First-principles data

* zinc-blende cadmium selenide (F4̄3m): OFR2 calculated bandgap 0.7 eV [lab value: band gap = 1.7 eV (zincblende, 300 K)]
* Ca₂Ag intermetallic (Pnma): PBEsol heat of formation -0.2 eV per atom
* La₂Rh₄CoBi₃ intermetallic (P4̄m2): r²SCAN atomic volume 22 A^3/atom
* Mg₄CuGa intermetallic (I422), +2.4% biaxial strain parallel to (110): vdW-DF-cx (remark: doubtful) energy difference ΔE with respect to the unstrained lattice 6.808 meV per atom
* Fe5B2Pb (I4/mcm): SevenNet-l3i5 (machine-learned potential) heat of formation 0.0 eV per atom
* Pt₂SeO (P4/mmm): MACE-MPA-0 (machine-learned potential) (remark: without LO-TO splitting) highest-frequency Γ mode without LO–TO splitting 212 cm-1
* C₆H₆Se₄ (P2₁): LDA (remark: doubtful: it includes the strain energy of another functional's geometry) heat of formation 0.3 eV per atom
* Ba6Se4S (C2/m), +1% biaxial strain in the (100) plane: PBEsol atomic volume 38 A^3/atom
* CoSn₄ intermetallic (Ccce): HISS calculated bandgap 0.0 eV
* Ca₄Hf₃O₁₀ (calcium hafnium oxide) (I4/mmm): r²SCAN atomic volume 14 A^3/atom
* Y2W (I4/mmm), at 8 GPa: PBEsol atomic volume 22 A^3/atom
* Bi₂CN₂O₂ (P3̄m1): rMGGAC calculated min. direct gap 2.809 eV